Computed values

[r²SCAN+U] (001)-oriented Ba3 Mn1 O9 Sb2 surface (space group C2/c, monoclinic), top layer half a plane of Mn, then O: energy of the lowest unoccupied surface state below the CBM = 0.65 eV, isotropic part of the surface stress tensor (positive for tension) = -1.0 N/m
[r²SCAN with HSE06 band edges] chalcopyrite CuInSe₂, Se_{In}: zero-phonon line (ZPL) for hole capture at q = 0 = 0.40 eV, relaxation energy for hole capture in charge state 0 = 0.11 eV, mean phonon energy ħω for hole capture at q = 0 = 9 meV, lower bound on the electron–phonon coupling strength (Huang–Rhys S) for hole capture at defect charge 0 = 11.5, classical barrier for nonradiative hole capture in charge state 0 = 0.19 eV, PL peak position for radiative hole capture by the 0 charge state = 0.29 eV